Compound & Space group & System & Functional & Remark & Surface energy [J m⁻²] \\
\hline
Li7Zn4InSi4S16 & P2 & (011) surface & r²SCAN & - & 0.37 \\
ScTi3N2 & P63/mmc & (10-11) surface & r²SCAN & - & 1.98 \\
TiW3 & Fm-3m & (111) surface & r²SCAN & - & 3.34 \\
TmCu3I3Cl3 & P-31m & (11-21) surface & r²SCAN & - & 0.19 \\
Ga₃InGe₂S₂ & P222₁ & (012) surface & r²SCAN & - & 0.66 \\
Sr₂ScO₅B & Ima2 & (411) surface & r²SCAN & - & 1.16 \\
Os₄TaZrSc₂ & P4/mmm & (112) surface & r²SCAN & - & 2.77 \\
B1 lanthanum mononitride & - & (100) surface & r²SCAN & - & 0.60 \\
Li2CuVS4 & I-42m & (101) surface & r²SCAN & may be polar & 0.33 \\
TbBeP & P63/mmc & (10-13) surface & r²SCAN & - & 1.50 \\
orthorhombic silver(I) sulfate & Fddd & (010) surface & r²SCAN & - & 0.39 \\
Re₃BeN₆ & Cmc2₁ & (113) surface & r²SCAN & - & 1.40 \\
Al₈Fe₃ & C2/c & (201̄) surface & r²SCAN & - & 1.70 \\
Al₂GaP₃ & Cc & (101) surface & r²SCAN & - & 1.00 \\
In₂CdMgI₆ & P2₁/m & (103̄) surface & r2SCAN+rVV10 & - & 0.21 \\
HfSr₂GeO₆ & I4/m & (211) surface & r²SCAN & - & 1.37 \\